First-principles data

| formula | symmetry | theory | calculated band gap Eg [eV] |
|---|---|---|---|
| monoclinic GeAsSe | C2/m | HISS | 1.41 |